compound & symmetry & system & theory & result \\
\hline
ScInSe2 & R3m & - & r²SCAN + SOC & spin-orbit-induced spin splitting in the valence band 0.00 meV; spin-orbit-induced spin splitting in the conduction band 0.00 meV; spin-splitting parameter α of the conduction band 0.07 eV Å \\
Ta2NiP & Amm2 & - & r2SCAN meta-GGA & unscreened Drude plasma energy 3.66 eV; smallest eigenvalue of the unscreened plasma frequency tensor 3.20 eV; lowest plasmon excitation energy 21.46 eV; solar absorptivity of the opaque material 45 %; T_lum (film thickness 10 nm) 19 %; width of the hyperbolic region 0.00 eV \\
La2NiCu3Sn4 & P-4m2 & - & r2SCAN meta-GGA & Drude plasma energy ħΩ_p 4.12 eV; √⟨v_F²⟩ 5.39 ×10⁵ m/s; product of resistivity and mean free path 16.5 ×10⁻¹⁶ Ω m²; min. plasma freq. 3.11 eV; largest principal plasma frequency 4.54 eV; resistivity–mean free path product along the best axis 13.7 ×10⁻¹⁶ Ω m² \\
Ti4Au3Al2 & C2/m & - & r2SCAN meta-GGA & stiffness coefficient c44 37.2 GPa; stiffness coefficient c55 81.7 GPa; stiffness coefficient c66 91.1 GPa; stiffness coefficient c15 -12.2 GPa; stiffness coefficient c25 -7.7 GPa; stiffness coefficient c35 -23.4 GPa \\
Au3Bi2Sb2 & C2/m & - & r²SCAN+rVV10 & g(E_F) 0.38 per eV per atom \\
double perovskite Sr2TmRuO6 & - & 99Ru Mössbauer spectrum & r2SCAN meta-GGA & Ru isomer shift relative to Ru metal 0.09 mm/s; Ru Mössbauer quadrupole coupling constant e²qQ 0.03 mm/s; Ru-site V_zz 0.40 ×10²¹ V/m²; quadrupole asymmetry parameter for ruthenium 0.98 \\
K2Os3O5Cl7 & C2/c & - & r2SCAN meta-GGA & absolute value of the spin moment μ_S at the O site (SOC included) 0.12 μ_B \\
Fe3Ga & Pm-3n & - & r2SCAN meta-GGA & B_0 144 GPa \\
V3Ir5 & Cmmm & - & r2SCAN meta-GGA & average QTAIM atomic volume of V 8.9 Å3; average QTAIM atomic volume of Ir 16.8 Å3 \\
YbIn2P2 & R-3m & - & r2SCAN meta-GGA & phosphorus 3p occupation number per atom 3.8; mean energy of the filled phosphorus 3p states measured from the Fermi level -3.93 eV \\
LiPdCrO4 & Imma & - & r²SCAN+U & nearest-neighbour bond length d(Li–O) 1.96 angstrom; nearest-neighbour bond length d(Cr–O) 1.98 angstrom; nearest-neighbour bond length d(Pd–O) 2.01 angstrom \\
TiNi4Al3 & P4/mmm & - & r2SCAN meta-GGA & ρλ along the worst axis 9.87 ×10⁻¹⁶ Ω m² \\
Zr6AsCl15 & Im-3m & - & HSE06 hybrid DFT & calculated minimum vertical gap between the valence and conduction bands 1.88 eV; calculated band gap with SOC 1.85 eV \\
La2Ni4Ga3 & Cmce & - & r2SCAN meta-GGA & average Bader charge of La 1.30 e; average Bader charge of Ni -0.55 e; average Bader charge of Ga -0.13 e \\
FeCo3Ir4 & I4/mmm & - & r2SCAN meta-GGA & g(E_F) 0.95 per eV per atom \\
Pr2Co2Al & C2/c & - & r2SCAN meta-GGA & formation enthalpy -0.12 eV atom⁻¹ \\